Computed values

We ran optB88-vdW on a substitutional Sb impurity at the Te site (site 1 of 2) in SrSn2Te3 (space group C2/m, #12) (site fraction 1/15) (remark: doubtful: the cells may differ in a second way, such as a distortion that only some of them made, so their differences needn't come from the stated change) and found that its energy of substitution is 1.27 eV.
When a substitutional N impurity at the O site (next to 1 Fe) in K2NaFeO3 (space group Cmme, #67) (site fraction 1/12) is calculated with PBEsol, the energy of substitution is 3.92 eV.
When a substitutional Se impurity at the Cl site (6-fold site) in CsLiCl2 (space group P4/nmm, #129) (site fraction 1/16) is calculated with SevenNet-l3i5 (machine-learned potential), the energy of substitution is 2.86 eV.
We ran HSE06 on a neutral Ga-on-Y antisite defect in Y2Ga3Al3 (space group Pmmm, #47) (32-atom supercell) and found that its DOS within ~0.4 eV of E_F is 0.314 states/eV per atom.